[ωB97M-V/SMD//B3LYP-D4] NH3-assisted aqueous H2O2 oxidation of Si-H in the Si(SiH3)F2-H model cluster of silicon, 1 mol dm⁻³ preassociated etchant, 3 further water molecules treated explicitly, oxidation in more than one elementary step (remark: this method missed its lab check; probably too high, as this functional overestimates saddles with a long O-O bond): Gibbs energy barrier at 25 °C (largest rise from the reactants or any minimum reached first, even off the path) = 77.5 kJ/mol, log10 of the Eyring rate per bond in s⁻¹ (25 °C, 1 mol/L of preassociated etchant) = -0.8
[DD-r2SCAN] β-gallium oxide, vacancy-Ca pair (V_{Ga}–Ca_{Ga}), on Ga bonded to 4 O at 1.84 Å on average and Ga bonded to 6 O at 2.00 Å on average, magnetization 2 μB per cell at charge 0 and 1 μB per cell at charge -1 (remark: the same atoms are lower as another defect; the host also self-traps holes; such values missed their lab check): vertical emission energy if radiative (hole capture at charge -1) = 1.22 eV, vertical photoionization energy (hole release from charge 0) = 3.93 eV
[r2SCAN+rVV10 on rescaled r2SCAN geometries] tungsten carbide (WC) in No. 187, S interstitial, a further low-energy defect structure, host C dislodged to an off-lattice position by S taking its site, 6 W and 9 C around the S atom, which lies 0.05 Å from the closest ideal C site (remark: not checked against measurements): relative energy (above r2SCAN's most stable site, which has S next to 6 W and 9 C, host C displaced off the lattice sites; without zero-point energy) = 0.15 eV
[rev-vdW-DF2//r2SCAN+rVV10] MoF6 adsorbed on bare monoclinic HfO2(001), coverage 0.95 per nm², reacted: split into MoF4 (on Hf and O) and 2 × F (on Hf), 2 Mo-F bonds opened (remark: not checked against measurements; the surface is metastable, as it has a lower form; other products may be lower): reactive adsorption energy from the gas (negative if exothermic) = -4.77 eV
[r2SCAN+rVV10] SiO2(101) (α-cristobalite, 4.9 Cl/nm²), etch step (*O)2SiCl2 + HCl(g) + H2O(g) → (*O)SiCl3 + *OH + H2O(g) (HCl breaking the Si-O back bond, with H2O as the proton's relay; once the site has reacted with 1 HCl), periodic slab with a lateral area of 1.63 nm²: highest occupied level of the slab (after the step, with any gaseous product gone, relative to vacuum) = -7.98 eV, lowest unoccupied level of the slab (after the step, with any gaseous product gone, relative to vacuum) = -1.76 eV, change in the cell's outward dipole (after the step, with any gaseous product gone, from the surface before the step) = 0.17 e Å
[r²SCAN] amorphous In-Ga-Zn oxide (In:Ga:Zn = 1:4:1), In atom (bonded to 5 O; to 6 O without the defect; 2.36 Å from the defect) at an O vacancy (charge +2; the missing O was bonded to 1 In, 2 Ga and 1 Zn; nearest metals In at 2.4 Å, Ga at 2.5 Å, Zn at 2.7 Å, Ga at 2.8 Å and Zn at 3.2 Å) (remark: such values missed their lab check, which had only other elements; a learned potential made the glass; includes a lasting rearrangement of the glass): quadrupole coupling C_Q of ¹¹⁵In = -366 MHz, field-gradient asymmetry η = 0.89
[rev-vdW-DF2//r2SCAN+rVV10] initially bare Rh(111), after adsorbing 8.0 O per nm², reaction 1/2 O2(g) → O(surface), 0.75 nm² cell (remark: r2SCAN+rVV10 missed its lab check; r2SCAN+rVV10's magnetism here may be an artefact): mean reaction energy (from zero up to this coverage) = -1.89 eV, mean reaction energy (from 5.4 per nm² up to this coverage) = -1.53 eV
[GGA-PBEsol] (10-10) surface of AlN with one NH2 group bonded to each outermost aluminum and one hydrogen atom to each outermost nitrogen, band of the symmetric N-H stretch of NH2 bonded to Al and Hf (one mode per cell) at the reacting site before the step N-H* + N-Hf(NH2)3* → (N)2Hf(NH2)2* + NH3 (earlier: HfCl4 binds at N-H and loses Cl as HCl, then NH3 replaces the grafted group's Cl with NH2, releasing HCl (three times)), lateral cell size 0.9 nm² (remark: another conformer than in r2SCAN+rVV10): harmonic wavenumber = 3337 cm-1
[r²SCAN] •C≡Si_3 centre near the polar-face 4H-SiC/SiO2 interface, 0.8 Å into the 4H-SiC from interface 2, the C face, (000-1), of 4H-SiC against SiO2, total charge +1, reaction: among the atoms of C-H + H in a bond of the channel, a step that breaks C-H and Si-H and forms C-H and C-Si (remark: one path at one site in one model; a more direct path may be much lower; the products have a lower arrangement; the same calculation in HSE06 missed its lab check): reverse barrier = 0.79 eV
[PBEsol on r2SCAN geometries] interstitially incorporated W in amorphous In2O3, net charge +6, mean of the cells (remark: not checked against measurements; a learned potential made the glass; a saddle is unconfirmed; a lower path may be missing): barrier to migrate 10 Å from its lowest site = 6.26 eV
[HSE] cubic diamond (carbon), substitutional Ni, charge -2, spin 1, about C3v symmetry, nucleus: Ni with 4 C at 1.77 to 1.78 Å, part of the defect and with the most spin (remark: transition-metal guests' couplings missed their lab check; much of the isotropic part may be the PAW potential's error; the orbital term is left out, and may be large): principal ⁶¹Ni hyperfine value (smallest in size) = -0.42 MHz, principal ⁶¹Ni hyperfine value (middle in size) = -0.42 MHz, principal ⁶¹Ni hyperfine value (largest in size) = 77.3 MHz, core-polarization part of the isotropic ⁶¹Ni hyperfine coupling = 44.5 MHz
[r2SCAN + T-matrix and Boltzmann transport] m-zirconia, substitutional Fe impurity at the Zr site, charge state -1, 5 unpaired electrons, free-carrier scattering neglected, directionally averaged (remark: this method missed its lab check on dopants that give free carriers; the defect's scattering is probably a little low; leaves out scattering by the defect's spin or reorientation; the host's anharmonic force constants fit less well than usual): lattice thermal conductivity at 300 K (1e17 defects/cm³) = 10.8 W/(m K), lattice thermal conductivity at 300 K (1e18 defects/cm³) = 10.7 W/(m K), lattice thermal conductivity at 300 K (1e19 defects/cm³) = 10.6 W/(m K), lattice thermal conductivity at 300 K (1e20 defects/cm³) = 9.20 W/(m K), lattice thermal conductivity at 300 K (1e21 defects/cm³) = 5.49 W/(m K)
[r2SCAN+rVV10] wurtzite Ga0.67Sc0.33N(0001) sandwiched between short-circuited Zr(0001) electrodes, d = 8 cation planes, chain-ordered alloy, hcp Zr electrode strained to the film, single polar domain, plane numbering starting from the interface P points away from (remark: not checked against measurements; an interface reacted): density of states at the Fermi level in cation plane 1 = 0.25 per eV per cation, density of states at the Fermi level in cation plane 2 = 0.019 per eV per cation, density of states at the Fermi level in cation plane 3 = 0.0019 per eV per cation, density of states at the Fermi level in cation plane 4 = 0.00031 per eV per cation, density of states at the Fermi level in cation plane 5 = 0.00086 per eV per cation, density of states at the Fermi level in cation plane 6 = 0.0086 per eV per cation
[rev-vdW-DF2] H2 dissociation (H2* → 2 H*) on Ir(211) with 1.8 preadsorbed CH2CHCH2 per nm², simulation cell of 1.09 nm² in the surface plane (remark: the saddle is mainly another motion than the bond's breaking): H-H distance in the transition state (breaking bond) = 0.77 Å, magnitude of the transition state's imaginary frequency (rigid slab) = 331 cm-1, net Bader charge on the adsorbate in the transition state = 0.00 e, zero-point correction to the forward barrier = 0.00 eV
[PBEsol ΔSCF on r2SCAN+rVV10 geometries] bare Ru(0001), O atom (bonded to C and Hf, and to Ru of the surface; one of 3 alike) of intact adsorbed Hf(OiPr)4, coverage 0.63 per nm² (remark: its lab check passed, but had no case like this): core-level O 1s binding energy (from the Fermi level, calibrated to one measured line) = 531.08 eV
[HSE06 ΔSCF on r2SCAN geometries] cubic scandium oxide, F-F pair (F_{O}–F_{O}), charge 0, atom: F with 3 Sc at 2.06 to 2.21 Å, 1 F at 2.35 Å and 2 O at 2.39 to 2.62 Å, part of the defect (remark: such values missed their lab check, which had only other elements): core-level F 1s binding-energy shift (relative to F on O's site at charge +1) = -1.78 eV